Computed values

Antimony substituting for tin (SbSn) in rutile O2Sn (charge +1, atom: Sn with 6 O at 2.05 to 2.11 Å, 3.2 Å from the defect) was studied in HSE06 ΔSCF on r²SCAN geometries (remark: such values missed their lab check, which had only other elements), where its Sn 3d core-level binding energy shift from the defect-free crystal equals 0.50 eV.